Simulation summary

MgAg (#166), (0001)-plane biaxial strain: -1.5% by DFT-LDA => near-Fermi-level density of states (DOS, window half-width ≈ 0.2 eV) 0.319 states/eV per atom, average vF 10.55 10⁵ m/s, energy relative to the unstrained structure 4.089 meV per atom, average in-plane normal stress (+ tensile, − compressive) -2.633 GPa
NbW3C4 (Imm2) by DFT (PBEsol) => near-Fermi-level density of states (DOS, window half-width ≈ 0.2 eV) 0.392 states/eV per atom
TiGeSi (F222), +1% biaxial strain in the (001) plane, other dimensions held by DFT (PBE) => near-Fermi-level density of states (DOS, window half-width ≈ 0.2 eV) 0.364 states/eV per atom, energy relative to the unstrained structure 2.435 meV per atom, average in-plane normal stress (+ tensile, − compressive) 2.627 GPa
LiCu₄PSb₂ (#123), keeping the LiCu₄PAs₂ lattice by PBE+D3(BJ) (remark: doubtful) => near-Fermi-level density of states (DOS, window half-width ≈ 0.2 eV) 0.375 states/eV per atom
TaWN₂ (#44), shear strain of +4.5% between the [100] and [001] directions by LAK => near-Fermi-level density of states (DOS, window half-width ≈ 0.2 eV) 0.345 states/eV per atom, average vF 5.355 10⁵ m/s
Li₂PdAl (#216), keeping the Li₂AgAl lattice by r2SCAN meta-GGA => near-Fermi-level density of states (DOS, window half-width ≈ 0.2 eV) 0.377 states/eV per atom, average vF 8.557 10⁵ m/s
TaWSSe₃ (#156) by r²SCAN+rVV10 => near-Fermi-level density of states (DOS, window half-width ≈ 0.2 eV) 0.416 states/eV per atom
HfN (F-43m) by optB88-vdW => near-Fermi-level density of states (DOS, window half-width ≈ 0.2 eV) 0.328 states/eV per atom, average vF 7.270 10⁵ m/s
ZrCrN2 (P4/mmm) by DFT (PBEsol) => near-Fermi-level density of states (DOS, window half-width ≈ 0.2 eV) 0.350 states/eV per atom, average vF 5.825 10⁵ m/s, electron spin polarization in an energy window around EF 15.95 %, maximum site-projected spin moment 2.551 μB
TiZrTe₄ (#10), +1.2% uniaxial deformation along [010] by rev-vdW-DF2 (remark: doubtful) => near-Fermi-level density of states (DOS, window half-width ≈ 0.2 eV) 0.384 states/eV per atom
beta-titanium by DFT (PBE) => near-Fermi-level density of states (DOS, window half-width ≈ 0.2 eV) 2.147 states/eV per atom, average vF 3.094 10⁵ m/s
Cu4MgPb (P-6m2), at 10 GPa by DFT (PBEsol) => near-Fermi-level density of states (DOS, window half-width ≈ 0.2 eV) 0.172 states/eV per atom